Computed values

formula	symmetry	system	method	remark	result
K4P3	Cmcm, No. 63	CB electrons	HSE06+SOC	-	S (300 K, doping 1e+18 cm⁻³) 0 uV/K; S (300 K, doping 1e+19 cm⁻³) 0 uV/K; S (300 K, doping 1e+20 cm⁻³) 0 uV/K; S (300 K, doping 1e+21 cm⁻³) 2 uV/K
Hf3SnO8	P2, No. 3	valence-band holes	HSE06+SOC	-	S (300 K, doping 1e+18 cm⁻³) 746 uV/K; S (300 K, doping 1e+19 cm⁻³) 548 uV/K; S (300 K, doping 1e+20 cm⁻³) 352 uV/K; S (300 K, doping 1e+21 cm⁻³) 172 uV/K
BaSrMgBi2	Cmc21, No. 36	valence-band holes	r2SCAN+SOC	The undoped crystal's own electrons and holes change the coefficient by 10 μV/K or more up to 10¹⁹ per cm³ at 600 K and up to 10¹⁹ at 900 K, and the second set's often at heavier doping and lower temperature too. Those values, of which some even have their sign reversed, hang on the gap, and on giving electrons and holes the same relaxation time. r2SCAN usually makes a gap too narrow. HSE06 gives these bands a gap of 0.32 eV	S (300 K, doping 1e+18 cm⁻³) 322 uV/K; S (300 K, doping 1e+19 cm⁻³) 151 uV/K; S (300 K, doping 1e+20 cm⁻³) 67 uV/K
SrAg2V4O12	P4/nbm, No. 125	CB electrons	r2SCAN+SOC	The electrons are so heavy that they may hop rather than move in bands, which the calculation assumes	S (300 K, doping 1e+18 cm⁻³) -756 uV/K; S (300 K, doping 1e+19 cm⁻³) -558 uV/K; S (300 K, doping 1e+20 cm⁻³) -359 uV/K; S (300 K, doping 1e+21 cm⁻³) -160 uV/K
InAsSe3	Cmc21, No. 36	valence-band holes	r2SCAN+SOC	The undoped crystal's own electrons and holes change the coefficient by 10 μV/K or more up to 10¹⁸ per cm³ at 900 K, and the second set's often at heavier doping and lower temperature too. Those values hang on the gap, and on giving electrons and holes the same relaxation time. r2SCAN usually makes a gap too narrow. HSE06 gives these bands a gap of 1.12 eV	S (300 K, doping 1e+18 cm⁻³) 494 uV/K; S (300 K, doping 1e+19 cm⁻³) 305 uV/K; S (300 K, doping 1e+20 cm⁻³) 171 uV/K; S (300 K, doping 1e+21 cm⁻³) 63 uV/K
GaAlTe3	Cc	electrons	HSE06+SOC	-	S (300 K, doping 1e+18 cm⁻³) -384 uV/K; S (300 K, doping 1e+19 cm⁻³) -195 uV/K; S (300 K, doping 1e+20 cm⁻³) -66 uV/K; S (300 K, doping 1e+21 cm⁻³) -30 uV/K
caesium bromate	R3m, No. 160	CB electrons	r2SCAN+SOC	-	S (300 K, doping 1e+18 cm⁻³) -498 uV/K; S (300 K, doping 1e+19 cm⁻³) -302 uV/K; S (300 K, doping 1e+20 cm⁻³) -132 uV/K; S (300 K, doping 1e+21 cm⁻³) -56 uV/K
Ba3SnO	Imma	holes	r2SCAN+SOC	The undoped crystal's own electrons and holes change the coefficient by 10 μV/K or more up to 10¹⁹ per cm³ at 300 K, up to 10²⁰ at 600 K and up to 10²⁰ at 900 K, and the second set's often at heavier doping and lower temperature too. Those values hang on the gap, and on giving electrons and holes the same relaxation time. r2SCAN usually makes a gap too narrow. HSE06 gives these bands a gap of 0.02 eV	S (300 K, doping 1e+18 cm⁻³) 9 uV/K; S (300 K, doping 1e+19 cm⁻³) 86 uV/K; S (300 K, doping 1e+20 cm⁻³) 55 uV/K; S (300 K, doping 1e+21 cm⁻³) 36 uV/K
BaBiO(BO3)	Pnma	electrons	HSE06+SOC	-	S (300 K, doping 1e+18 cm⁻³) -598 uV/K; S (300 K, doping 1e+19 cm⁻³) -402 uV/K; S (300 K, doping 1e+20 cm⁻³) -225 uV/K; S (300 K, doping 1e+21 cm⁻³) -105 uV/K
K4CdAs2	R-3m, No. 166	valence-band holes	r2SCAN+SOC	The undoped crystal's own electrons and holes change the coefficient by 10 μV/K or more up to 10¹⁹ per cm³ at 900 K, and the second set's often at heavier doping and lower temperature too. Those values, of which some even have their sign reversed, hang on the gap, and on giving electrons and holes the same relaxation time. r2SCAN usually makes a gap too narrow. HSE06 gives these bands a gap of 1.28 eV	S (300 K, doping 1e+18 cm⁻³) 743 uV/K; S (300 K, doping 1e+19 cm⁻³) 544 uV/K; S (300 K, doping 1e+20 cm⁻³) 347 uV/K; S (300 K, doping 1e+21 cm⁻³) 153 uV/K
scheelite-type NaTcO4	I41/a	electrons	HSE06+SOC	-	S (300 K, doping 1e+18 cm⁻³) -622 uV/K; S (300 K, doping 1e+19 cm⁻³) -424 uV/K; S (300 K, doping 1e+20 cm⁻³) -232 uV/K; S (300 K, doping 1e+21 cm⁻³) -74 uV/K
Bi2TeSe2	R3m, No. 160	CB electrons	r2SCAN+SOC	The undoped crystal's own electrons and holes change the coefficient by 10 μV/K or more up to 10¹⁸ per cm³ at 300 K, up to 10¹⁹ at 600 K and up to 10²⁰ at 900 K, and the second set's often at heavier doping and lower temperature too. Those values hang on the gap, and on giving electrons and holes the same relaxation time. r2SCAN usually makes a gap too narrow. HSE06 gives these bands a gap of 0.06 eV	S (300 K, doping 1e+18 cm⁻³) -127 uV/K; S (300 K, doping 1e+19 cm⁻³) -103 uV/K; S (300 K, doping 1e+20 cm⁻³) -52 uV/K
β-trilithium tantalate	-	valence-band holes	HSE06+SOC	-	S (300 K, doping 1e+18 cm⁻³) 737 uV/K; S (300 K, doping 1e+19 cm⁻³) 539 uV/K; S (300 K, doping 1e+20 cm⁻³) 343 uV/K; S (300 K, doping 1e+21 cm⁻³) 162 uV/K
SrSnS2	P21/c, No. 14	valence-band holes	HSE06+SOC	-	S (300 K, doping 1e+18 cm⁻³) 399 uV/K; S (300 K, doping 1e+19 cm⁻³) 210 uV/K; S (300 K, doping 1e+20 cm⁻³) 71 uV/K; S (300 K, doping 1e+21 cm⁻³) 36 uV/K
La2(CN2)NCl	Cmmm	electrons	r2SCAN+SOC	-	S (300 K, doping 1e+18 cm⁻³) -500 uV/K; S (300 K, doping 1e+19 cm⁻³) -305 uV/K; S (300 K, doping 1e+20 cm⁻³) -135 uV/K; S (300 K, doping 1e+21 cm⁻³) -60 uV/K
SrSb2	P21/m, No. 11	CB electrons	r2SCAN+SOC	The undoped crystal's own electrons and holes change the coefficient by 10 μV/K or more up to 10¹⁹ per cm³ at 300 K, up to 10²⁰ at 600 K and up to 10²⁰ at 900 K, and the second set's often at heavier doping and lower temperature too. Those values hang on the gap, and on giving electrons and holes the same relaxation time. r2SCAN usually makes a gap too narrow. HSE06 gives these bands a gap of 0.07 eV	S (300 K, doping 1e+18 cm⁻³) -29 uV/K; S (300 K, doping 1e+19 cm⁻³) -173 uV/K; S (300 K, doping 1e+20 cm⁻³) -171 uV/K; S (300 K, doping 1e+21 cm⁻³) -60 uV/K
Al2AsP	I-42d, No. 122	valence-band holes	HSE06+SOC	-	S (300 K, doping 1e+18 cm⁻³) 526 uV/K; S (300 K, doping 1e+19 cm⁻³) 332 uV/K; S (300 K, doping 1e+20 cm⁻³) 163 uV/K; S (300 K, doping 1e+21 cm⁻³) 59 uV/K
Sr2CaSe3	P-3m1, No. 164	CB electrons	r2SCAN+SOC	-	S (300 K, doping 1e+18 cm⁻³) -492 uV/K; S (300 K, doping 1e+19 cm⁻³) -297 uV/K; S (300 K, doping 1e+20 cm⁻³) -122 uV/K; S (300 K, doping 1e+21 cm⁻³) -31 uV/K
BaSrInNbO6	F-43m, No. 216	valence-band holes	r2SCAN+SOC	-	S (300 K, doping 1e+18 cm⁻³) 740 uV/K; S (300 K, doping 1e+19 cm⁻³) 542 uV/K; S (300 K, doping 1e+20 cm⁻³) 346 uV/K; S (300 K, doping 1e+21 cm⁻³) 162 uV/K
bismuth metaphosphate	C2221, No. 20	CB electrons	r2SCAN+SOC	-	S (300 K, doping 1e+18 cm⁻³) -673 uV/K; S (300 K, doping 1e+19 cm⁻³) -475 uV/K; S (300 K, doping 1e+20 cm⁻³) -279 uV/K; S (300 K, doping 1e+21 cm⁻³) -105 uV/K
calcium carbonate	P321, No. 150	valence-band holes	HSE06+SOC	-	S (300 K, doping 1e+18 cm⁻³) 761 uV/K; S (300 K, doping 1e+19 cm⁻³) 563 uV/K; S (300 K, doping 1e+20 cm⁻³) 365 uV/K; S (300 K, doping 1e+21 cm⁻³) 175 uV/K
Zn3In2F8	C2/m, No. 12	CB electrons	r2SCAN+SOC	-	S (300 K, doping 1e+18 cm⁻³) -558 uV/K; S (300 K, doping 1e+19 cm⁻³) -363 uV/K; S (300 K, doping 1e+20 cm⁻³) -189 uV/K; S (300 K, doping 1e+21 cm⁻³) -62 uV/K
Na2ZnGe2S6	Cc	electrons	r2SCAN+SOC	-	S (300 K, doping 1e+18 cm⁻³) -536 uV/K; S (300 K, doping 1e+19 cm⁻³) -340 uV/K; S (300 K, doping 1e+20 cm⁻³) -160 uV/K; S (300 K, doping 1e+21 cm⁻³) -22 uV/K
dibismuth tritelluride	P-3m1, No. 164	valence-band holes	HSE06+SOC	-	S (300 K, doping 1e+18 cm⁻³) 42 uV/K; S (300 K, doping 1e+19 cm⁻³) 265 uV/K; S (300 K, doping 1e+20 cm⁻³) 111 uV/K; S (300 K, doping 1e+21 cm⁻³) 51 uV/K
Ba4SeS3	Cmmm, No. 65	valence-band holes	r2SCAN+SOC	-	S (300 K, doping 1e+18 cm⁻³) 566 uV/K; S (300 K, doping 1e+19 cm⁻³) 372 uV/K; S (300 K, doping 1e+20 cm⁻³) 200 uV/K; S (300 K, doping 1e+21 cm⁻³) 98 uV/K
LiH2C5O4	P-1, No. 2	CB electrons	r2SCAN+SOC	The electrons are so heavy that they may hop rather than move in bands, which the calculation assumes	S (300 K, doping 1e+18 cm⁻³) -724 uV/K; S (300 K, doping 1e+19 cm⁻³) -526 uV/K; S (300 K, doping 1e+20 cm⁻³) -328 uV/K; S (300 K, doping 1e+21 cm⁻³) -130 uV/K
OsSbTe	P21/c	electrons	r2SCAN+SOC	The undoped crystal's own electrons and holes change the coefficient by 10 μV/K or more up to 10¹⁹ per cm³ at 900 K, and the second set's often at heavier doping and lower temperature too. Those values hang on the gap, and on giving electrons and holes the same relaxation time. r2SCAN usually makes a gap too narrow. HSE06 gives these bands a gap of 1.34 eV	S (300 K, doping 1e+18 cm⁻³) -527 uV/K; S (300 K, doping 1e+19 cm⁻³) -331 uV/K; S (300 K, doping 1e+20 cm⁻³) -154 uV/K; S (300 K, doping 1e+21 cm⁻³) -72 uV/K
BaSr2Sc2O6	I4/mmm	holes	HSE06+SOC	-	S (300 K, doping 1e+18 cm⁻³) 583 uV/K; S (300 K, doping 1e+19 cm⁻³) 385 uV/K; S (300 K, doping 1e+20 cm⁻³) 196 uV/K; S (300 K, doping 1e+21 cm⁻³) 71 uV/K
CN	Pnnm	holes	r2SCAN+SOC	-	S (300 K, doping 1e+18 cm⁻³) 448 uV/K; S (300 K, doping 1e+19 cm⁻³) 255 uV/K; S (300 K, doping 1e+20 cm⁻³) 92 uV/K; S (300 K, doping 1e+21 cm⁻³) 21 uV/K
barium digermanate	Cmce, No. 64	valence-band holes	HSE06+SOC	-	S (300 K, doping 1e+18 cm⁻³) 664 uV/K; S (300 K, doping 1e+19 cm⁻³) 466 uV/K; S (300 K, doping 1e+20 cm⁻³) 269 uV/K; S (300 K, doping 1e+21 cm⁻³) 85 uV/K
Ba2TbNbO6	I4/m, No. 87	CB electrons	r2SCAN+SOC	-	S (300 K, doping 1e+18 cm⁻³) -655 uV/K; S (300 K, doping 1e+19 cm⁻³) -456 uV/K; S (300 K, doping 1e+20 cm⁻³) -260 uV/K; S (300 K, doping 1e+21 cm⁻³) -89 uV/K
NaClO3	P213	electrons	HSE06+SOC	The electrons are so heavy that they may hop rather than move in bands, which the calculation assumes	S (300 K, doping 1e+18 cm⁻³) -808 uV/K; S (300 K, doping 1e+19 cm⁻³) -610 uV/K; S (300 K, doping 1e+20 cm⁻³) -411 uV/K; S (300 K, doping 1e+21 cm⁻³) -212 uV/K